Simulation summary

Within PBEsol on r²SCAN geometries, Sb on Ir's site in IrSi [Pnma] (rich limits set by the pure elements or spontaneous vacancies, ignoring other compounds) (remark: not checked against measurements) is found to have a solution energy (Ir-rich, Sb from bulk Sb) of 3.17 eV and a solution energy (Si-rich, Sb from bulk Sb) of 1.72 eV.